Formula & Space group & System & experiment & Functional & Remark & Workfunction [eV] \\
\hline
ZrAu2Al intermetallic & Fm-3m, No. 225 & (110) surface, 7.0 Å film & - & PBEsol & - & 4.3 \\
Sc6AsS5 & C2/m & (010) surface, 11.0 Å film & - & r²SCAN & - & 2.8 \\
SrPd2InSi & P4/nmm & (100) surface, 8.7 Å film & - & OFR2 & - & 3.6 \\
FeRhPd intermetallic & P4/nmm, No. 129 & (110) surface, 3.8 Å film & - & r²SCAN & - & 4.7 \\
YPdGe2 (yttrium palladium germanide) & P21/m, No. 11 & (010) surface, 8.5 Å film & - & HSE06 & - & 4.1 \\
Y3GeTe2 & C2/m, No. 12 & (010) surface, 19.0 Å film & - & vdW-DF3-opt1 & - & 3.6 \\
Ti5AlPb2 intermetallic & I4/mcm, No. 140 & (101) surface, 11.6 Å film & - & HISS & - & 3.9 \\
vanadium metal (V) & Fd-3m, No. 227 & (001) surface, 4.6 Å film & V (Im-3m): work function = 4.3 eV (bulk) & PBEsol & - & 3.7 \\
MgPt3Ga3 intermetallic & R-3, No. 148 & (0001) surface, 11.5 Å film & - & PBEsol & - & 3.8 \\
LiScPdSn & F-43m & (110) surface, 6.8 Å film & - & HISS+SOC & doubtful & 2.8 \\
CaYRh2 & P4/mmm & (110) surface, 4.8 Å film & - & r²SCAN & - & 3.2 \\
Nb8In intermetallic & I4/mmm, No. 139 & (100) surface, 19.7 Å film & - & r²SCAN & - & 3.9 \\
CaY2Ru intermetallic & P4/mmm, No. 123 & (110) surface, 12.0 Å film & - & HSE06 & - & 3.1 \\
Zr2ZnSi (zirconium zinc silicide) & Amm2, No. 38 & (010) surface, 7.6 Å film & - & HSE06 & - & 3.8 \\
Pd2Au8Ag intermetallic & - & (110) film, about 8 Å thick (on the ordered crystal's own axes) & - & PBEsol & - & 5.1 \\
TiAuAl intermetallic & - & (11-20) film, about 9 Å thick, with Ga for the outermost Al & - & HSE06 & - & 4.7 \\
SrCo2Ga2 intermetallic & P4/nmm, No. 129 & (100) surface, 4.2 Å film & - & optB88-vdW & - & 2.4 \\
Zr4TiIn5 & P4/mmm & (110) surface, 4.4 Å film & - & PBEsol & - & 3.9 \\
LuPb2 & I4/mmm & (100) surface, 9.6 Å film & - & vdW-DF2 & - & 3.3 \\
Au5Zn2Al2 intermetallic & C2/m, No. 12 & (001) surface, 15.5 Å film & - & PBEsol & - & 4.6 \\
Ba3Ga2 & C2/c & (110) surface, 6.1 Å film & - & PBEsol & - & 2.2 \\
Y5CuGa4 & P4/mmm & (101) surface, 3.4 Å film & - & r²SCAN+SOC & - & 3.5 \\
PdSnSe2 (palladium tin selenide) & R-3m, No. 166 & (11-20) surface, 5.9 Å film & - & r²SCAN & - & 4.7 \\
ThPt2 intermetallic & I4/mmm, No. 139 & (100) surface, 8.3 Å film & - & PBEsol & - & 4.0 \\
AgAl intermetallic & P21/m, No. 11 & (001) surface, 13.3 Å film & - & r²SCAN & - & 4.5 \\
Pt2Ag3 intermetallic & I4/mmm, No. 139 & (101) surface, 8.3 Å film & - & HSE06 & - & 4.6 \\
MgZrNi2 & - & (110) film, about 9 Å thick, with In for the outermost Mg & - & PBEsol & - & 4.0 \\
Nb2AuC (niobium gold carbide) & R3m, No. 160 & (11-20) surface, 9.4 Å film & - & HSE06 & - & 3.4 \\
ZrIn3 & I4/mmm & (100) surface, 8.4 Å film & - & r²SCAN+SOC & - & 4.2 \\
Y2Mo2Ge2C & C2/m, No. 12 & (100) surface, 13.7 Å film & - & PBEsol & - & 3.6 \\
Mg6La2Ge3 (magnesium lanthanum germanide) & - & (10-10) film, about 7 Å thick (on the ordered crystal's own axes), with Sn for the outermost Ge & - & HSE06 & doubtful: this k-mesh is coarse for a metal & 3.9 \\
AgCuF3 & Pnma & (100) surface, 5.5 Å film & - & PBEsol & doubtful & 6.2 \\